First-principles data

Formula  Case  Method  Remark  log10 of the relative uptake rate on Ru(0001) versus SiO₂ at 150 °C  log10 of the relative uptake rate on Ru(0001) versus SiO₂ at 250 °C  log10 of the relative uptake rate on Ru(0001) versus SiO₂ at 350 °C
bare Ru(0001) as against amorphous SiO₂ with 4.1 × 10¹⁴ OH/cm²  initial uptake of bis(2,4-dimethylpentadienyl)ruthenium after the inhibitor aniline (100 Pa; a full layer wherever it stays), precursor pressure of 10 Pa  transition-state theory on rev-vdW-DF2//r²SCAN+rVV10 (no better than guessing on published processes)  this method missed its lab check on sticking probabilities; first steps on ideal surfaces, not a film's selectivity; one patch of a glass that a learned potential made; the slab has a lower form; this approach missed its lab check on selectivity; uptake on Ru(0001) may be too high; uptake on SiO2 is rough  2.4  1.3  0.9